First-principles data

formula	case	theory	remark	core-level Mo 3d5/2 binding energy (from the Fermi level, calibrated to one measured line) [eV]	core-level Mo 3d5/2 binding-energy shift (relative to the substrate's own line) [eV]
pristine Mo(110)	surface Mo atom (bonded to 10 Mo, and to Nb and Cl of the adsorbate; 0.1 Å above the adsorbate-free surface's top heavy atom; one of 4 alike) beside reacted NbCl5 (split into Cl2Nb (on Mo) and 3 × Cl (on Mo)), adsorbed at an areal density of 0.89/nm²	PBEsol ΔSCF on r²SCAN+rVV10 geometries	its lab check passed, but had no case like this; other products may be lower	227.74	-0.16